DFT results

* C27H22N2O [P-1], external pressure of 3 GPa: non-SCC DFTB+LJ (tight binding) (remark: doubtful) hole effective mass (harmonic mean over directions) 6.759 m₀